Calculated properties

| compound | system | functional | remark | BE(Ge 3d5/2) relative to E_vac of the surface prior to adsorption (single-line experimental calibration) [eV] | ΔEB(Ge 3d5/2) relative to the substrate line [eV] | Ge 3d5/2 BE shift from the substrate line (initial-state part only) [eV] | final-state term of ΔEB(Ge 3d5/2) relative to the substrate peak [eV] |
|---|---|---|---|---|---|---|---|
| buckled-dimer Si0.5Ge0.5(100)p(2×2) surface without adsorbates | surface Ge atom (bonded to 3 Si, and to Si of the adsorbate; 0.4 Å below the adsorbate-free surface's top heavy atom) beside reacted SiH2Cl2 (split into ClH2Si (on Ge) and Cl (on Si)), areal coverage of 0.82 per square nanometer | r²SCAN ΔSCF on r²SCAN+rVV10 geometries | its lab check passed, but had no case like this; one random arrangement of the alloy; a 3p hole stands in for the 3d one; other products may be lower | 34.05 | 0.14 | 0.02 | 0.12 |